| formula | system | method | remark | TS distance between the B and Si atoms that become bonded [Å] | TS distance between the H and Si atoms that become bonded [Å] | d(B–H) at the TS (bond cleaved) [Å] | lower bound on ν_imag at the transition state [cm⁻¹] |
|---|---|---|---|---|---|---|---|
| adsorbate-free Si(001)-(2×1) strained biaxially by +3.0% in the surface plane | reaction BH3(g) → BH2* + H* (dissociative adsorption) at the two atoms of one dimer (bare Si and bare Si), lateral cell area of 2.51 nm² | r²SCAN+rVV10 | - | 1.97 | 1.52 | 1.95 | 263 |
| clean Si0.5Ge0.5(001)-(2×1), coherently strained to the Si lattice constant (−2.0%) | reaction BH3(g) → BH2* + H* (dissociative adsorption) at the two atoms of one dimer (bare Si and bare Si), lateral cell area of 2.36 nm² | r²SCAN+rVV10 | one random arrangement of the alloy | 1.97 | 1.52 | 1.93 | 283 |
| clean Si(001)-(2×1) with a single subsurface Sn dopant atom just under the site | reaction BH3(g) → BH2* + H* (dissociative adsorption) at the two atoms of one dimer (bare Si and bare Si), lateral cell area of 2.36 nm² | r²SCAN+rVV10 | - | 1.97 | 1.52 | 1.92 | 278 |